Formula, System, Method, Remark, "Si 2p3/2 binding energy (referenced to the vacuum level of the adsorbate-free surface, calibrated to one measured line) [eV]", Si 2p3/2 CLS relative to the substrate component [eV], Initial-state part of BE(Si 2p3/2) − BE(substrate Si 2p3/2) [eV], "Si 2p3/2 XPS shift due to final-state effects, measured from the substrate's own peak [eV]"
clean Si(111)-(2×2) adatom–rest-atom surface, "surface Si atom (bonded to 3 Si, and to Al of the adsorbate; 1.0 Å below the adsorbate-free surface's top heavy atom; one of 2 alike) beside reacted AlMe3 (split into C2H6Al (on Si) and CH3 (on Si)), surface coverage 0.65 nm⁻²", r2SCAN ΔSCF on r2SCAN+rVV10 geometries, "its lab check passed, but had no case like this; the real surface's full reconstruction is left out; other products may be lower", 103.40, -0.67, -0.66, -0.01